## Ti7TaN8 [Fm-3m], dilute O solute
r2SCAN results
heat of solution of O on N's site: -4.04 eV
heat of solution of O on N's site at saturation: 0.20 eV
change of volume by one atom of O on N's site: 1.0 Å³

## MgTa2N3 [P63/mcm], dilute O solute
r2SCAN results
heat of solution of O on N's site: -3.65 eV
heat of solution of O on N's site at saturation: 1.97 eV
change of volume by one atom of O on N's site: 0.8 Å³

## Nb3N [Pnma], dilute O solute
LDA results
heat of solution of O on N's site: -4.65 eV
heat of solution of O on N's site at saturation: 0.08 eV
change of volume by one atom of O on N's site: -0.1 Å³

## W2N3 [Cm], dilute O solute
r2SCAN results
heat of solution of O on N's site: -2.71 eV
heat of solution of O on N's site at saturation: 0.40 eV
change of volume by one atom of O on N's site: 0.4 Å³